First-principles data

Compound & Symmetry & Case & Functional & Remark & Result \\
\hline
Sc$_{4}$YN$_{5}$ & R$\bar{3}$m & oxygen incorporated on the nitrogen sublattice ($\mathrm{O_{N}}$) (site 2 of 3), site fraction 1/15 & DFT-PBEsol & doubtful: it includes the strain energy of another functional's geometry & substitution energy -2.95 eV \\
MnRuO$_{4}$ (010) & Cmmm & d$_{slab}$ = 6.4 Å & MACE-MPA-0 (machine-learned potential) & - & surface energy 0.32 J/m² \\
PtNi3 & - & (111) film, about 8 Å thick & DFT-PBEsol & - & net moment 0.64 μB per atom \\
ordered Hf$_{1.5}$Ti$_{1.5}$CrN$_{4}$ & Immm & - & vdW-DF2 & doubtful: it includes the strain energy of another functional's geometry & energy of formation -1.54 eV per atom \\
orthorhombic tin selenide & Pnma & ultrathin sheet, 2 monolayers & rev-vdW-DF2 & doubtful & cleavage energy 0.48 J/m² \\
RuMgN$_{2}$ (11$\bar{2}$0) & R3m & d$_{slab}$ = 8.2 Å & SevenNet-l3i5 (machine-learned potential) & - & surface energy 0.61 J/m² \\
ordered SnS$_{1.8}$Se$_{0.2}$ & Cm & ultrathin sheet, 1L nanosheet & PBE+D3(BJ) & doubtful & electron affinity 5.22 eV \\
Al$_{2}$InN$_{3}$ (11$\bar{2}$0) & P3m1 & d$_{slab}$ = 9.8 Å & DFT-PBE & - & mean distance to the nearest neighbour 1.905 Å; distance between the film's outermost nuclei 8.814 Å; shortest distance between two atoms 1.788 Å \\
ordered Hf$_{0.5}$Ti$_{0.5}$O$_{2}$ (100) & P$\bar{4}$2$_{1}$m & d$_{slab}$ = 9.5 Å & HSEsol & - & ionization potential 8.74 eV \\
C14 Laves phase CrBe$_{2}$ (10$\bar{1}$0) & - & d$_{slab}$ = 3.6 Å & DFT (LDA) & doubtful & density of states within about 0.2 eV of the Fermi level 0.719 states/eV per atom \\
ordered Sn$_{0.5}$Si$_{0.5}$O$_{2}$ & P2$_{1}$ & - & DFT-PBE & - & volume 16.6 Å³ per atom \\
Na$_{4}$K$_{4}$AsPCl$_{2}$ & Pm & tellurium incorporated on the chlorine sublattice ($\mathrm{Te_{Cl}}$) (site 2 of 2), site fraction 1/4 & DFT-r2SCAN & - & lattice constant a 8.330 Å; lattice constant b 4.751 Å; lattice constant c 9.029 Å; mean distance from the doped site to its 9 nearest neighbours 3.376 Å; change in volume per atom 2.548 % \\
MnRbCsF$_{6}$ & F$\bar{4}$3m & - & DFT-PBEsol & - & lattice constant a 8.691 Å \\
CsCl-type potassium bromide & - & selenium incorporated on the bromine sublattice ($\mathrm{Se_{Br}}$), site fraction 1/16 & DFT-r2SCAN & - & substitution energy 3.14 eV \\
MoTa$_{6}$ (001) & C2/m & d$_{slab}$ = 7.2 Å & DFT-r2SCAN & - & density of states within about 0.2 eV of the Fermi level 0.980 states/eV per atom \\
CdGa4As4S & R3m & (11-20) surface, 6.0 Å film & DFT (LDA) & - & electron affinity 4.71 eV \\